When Ba$_4$SnS$_5$ (Cm) is calculated with r²SCAN+rVV10, the calculated min. direct gap is 1.90 eV.
When CaAl$_{12}$Si$_4$O$_{27}$ (P$\bar{3}$) is calculated with the RPA on formation and cohesion (on r²SCAN's orbitals), the cohesive energy in the random-phase approximation is 6.14 eV per atom and the compound formation energy from RPA total energies is -3.31 eV per atom.
When a (001)-oriented TbRhO$_3$ surface (Pnma) is calculated with r²SCAN+U, the surface energy γ is 1.88 J m⁻².
We ran derived from DFT (r²SCAN) on Sr3MoN4 (Pbca) and found that its band gap of the r2SCAN starting point for G0W0 is 2.62 eV.
When Ruddlesden–Popper Sr$_3$V$_2$O$_7$ is calculated with G₀W₀@HSE06, the smallest same-spin direct gap from G0W0 on top of HSE06 is 2.43 eV, the exchange splitting of the conduction band minimum from G0W0 on top of HSE06 is 0.00 eV, the E$_g$ (G0W0/HSE06) is 2.27 eV and the VBM exchange splitting ΔE$_{ex}$ (G₀W₀/HSE06) is 0.00 eV.
We ran GGA-PBEsol on YbPtIn (P$\bar{6}$2m) and found that its E$_g$ (PBEsol, f bands excluded, Hubbard-I valence) is 0.0 eV.
When a (01$\bar{1}$)-oriented Fe$_7$Al$_{12}$ surface (P$\bar{1}$) is calculated with GGA-PBEsol, the surface energy γ is 2.00 J m⁻².
When a (111)-oriented Pt$_5$InSi surface (P4/mmm) is calculated with GGA-PBEsol, the surface energy γ is 1.82 J m⁻².
We ran r²SCAN+U on Cs2VP4O13 (I4mm) and found that its calculated energy band gap is 2.94 eV.
We ran r²SCAN on Zr$_2$Ta$_3$Ge$_4$ (Pnma) and found that its modulus of elasticity in shear is 96 GPa and its Young's modulus is 244 GPa.
When Ni2GeO4 (Fd-3m) is calculated with PBEsol+DMFT at 600 K, the percentage of magnetic-ion-derived states at the poorer edge of the DMFT gap E$_g$, reported as 0 if E$_g$ is zero or set by a wide band is 0.00 %.
We ran r²SCAN on HfMoN$_2$ (Pnma) and found that its net magnetization is 0.00 μB/atom.
We ran r²SCAN on Ca$_5$B$_2$ (C2/c) (without spin polarization) and found that its calculated energy band gap is 0.00 eV.
We ran r²SCAN on Fe$_4$Al$_3$ (I4/mmm) and found that its bulk modulus is 141 GPa.
We ran HSEsol on Rb2SnTe4 (P21/c) and found that its net magnetization is 0.00 μB/atom.
When a (10$\bar{1}$1)-oriented CeAlSi$_2$ surface (P$\bar{3}$m1) is calculated with r²SCAN, the surface energy γ is 0.92 J m⁻².